DFT results

monoclinic Bi3 La4 Te1 [P2/c] (+1% biaxial strain in the (100) plane, other dimensions held) was studied in HSE06, where its density of states within about 0.4 eV of the Fermi level equals 0.280 states/eV per atom, its energy relative to the unstrained cell equals 2.636 meV/atom and its mean in-plane stress, positive in tension equals 1.153 GPa.
Within r²SCAN, tetragonal O7 Sc2 Sr3 [I4/mmm] is found to have a density of states within about 0.4 eV of the Fermi level of 0.915 states/eV per atom.
Within LDA (VWN), tetragonal Mo3 Nb1 Ta2 [I4/mmm] (-2.25% biaxial strain in the (001) plane) is found to have a density of states within about 0.4 eV of the Fermi level of 0.692 states/eV per atom.
trigonal Ni1 Ti1 [P31m] was studied in PBEsol, where its density of states within about 0.4 eV of the Fermi level equals 1.171 states/eV per atom and its largest spin moment on one atom equals 0.003 μB.
Within OFR2, CrNbN2 [Cm] is found to have a density of states within about 0.4 eV of the Fermi level of 0.189 states/eV per atom and a largest spin moment on one atom of 2.436 μB.
Within HSE06+D3(BJ), Hf4Pd4BiSb3 [Fmm2] (on the lattice of Hf4Ni4BiSb3) is found to have a density of states within about 0.4 eV of the Fermi level of 0.501 states/eV per atom.
orthorhombic Al6 Co2 Ir1 Rh2 Ru1 [Pmm2] was studied in TM, where its density of states within about 0.4 eV of the Fermi level equals 0.279 states/eV per atom.
orthorhombic Lu1 Se5 [Cmcm] (at 4.5 GPa) was studied in TPSS, where its density of states within about 0.4 eV of the Fermi level equals 0.422 states/eV per atom.